- interfacial Ni in the Rh(111)/Ti-TiN(111) coincidence interface (Ti-terminated TiN), solute occupying an Rh site 1.2 Å from the interface plane, one per 1.00 nm², surface cells matched 16:13, rotated by 13.9°, TiN strained -0.4% and -0.4%: DFT-r2SCAN (remark: not checked against measurements; an idealized interface, with no sites tried inside the TiN) impurity segregation energy with respect to the substitutional position in bulk Rh (negative = attractive) -0.12 eV
- Ta segregant at the Σ11 (113)[1-10] STGB in fcc Rh, Rh substitutional site, 2.3 Å off the boundary plane, 1 solute/0.84 nm²: DFT-r2SCAN (remark: this method missed its lab check) impurity segregation energy with respect to the substitutional position in bulk Rh (negative = attractive) 0.01 eV
- Zn segregant at the coincidence interface between Rh(111) and β-Si3N4(0001), most compressed Rh site, solute density 1/1.56 nm⁻², coincidence cell 25:3, twist 30°, ε(Si3N4) = 2%, 2%: DFT-r2SCAN (remark: not checked against measurements; an idealized interface, with no sites tried inside the Si3N4) impurity segregation energy with respect to the substitutional position in bulk Rh (negative = attractive) 0.22 eV
- Cl at the coincidence interface of Rh(111) with Si-terminated 3C-SiC(111), substituting on the most compressed Rh site, one solute atom per 0.75 nm², matched at 4:3 surface cells, rotated by 30°, SiC strained by 0.7% and 0.7%: DFT-r2SCAN (remark: not checked against measurements; an idealized interface, with no sites tried inside the SiC) impurity segregation energy with respect to the substitutional position in bulk Rh (negative = attractive) -0.34 eV
- silicon at the coherent Rh(111)//Ru(0001) interphase boundary, one solute per 0.75 nm² of interface, lattice-matched at 1:1 surface cells with a 0° twist, mismatch strain of -0.6% and -0.6% taken up by Ru: DFT-r2SCAN (remark: not checked against measurements; an idealized interface, with no sites tried inside the Ru) E_seg,min (from a bulk Rh substitutional site, negative if bound) 0.05 eV
- W segregant at the O-terminated Rh(111)/SiO2(0001) coincidence interface (SiO2 as α-quartz), substituting on the most open Rh site, one solute atom per 0.81 nm², matched at 13:4 surface cells, rotated by 13.9°, SiO2 strained by -1.5% and -1.5%: DFT-r2SCAN (remark: not checked against measurements; an idealized interface, with no sites tried inside the SiO2) impurity segregation energy with respect to the substitutional position in bulk Rh (negative = attractive) 0.09 eV
- chlorine at the coincidence-lattice interface between the (111) face of Rh and the (0001) face of Ti, one solute per 1.00 nm² of interface, lattice-matched at 16:13 surface cells with a 13.9° twist, mismatch strain of 1.6% and 1.6% taken up by Ti: RPBE (remark: not checked against measurements; an idealized interface, with no sites tried inside the Ti; a lower, rearranged form isn't counted) E_seg,min (from a bulk Rh substitutional site, negative if bound) -0.77 eV